Calculated properties

At the r2SCAN meta-GGA level, monoclinic ordered SnS<sub>0.5</sub>Se<sub>0.125</sub>Te<sub>0.375</sub> (C2/m) shows a formation enthalpy of -0.33 eV per atom.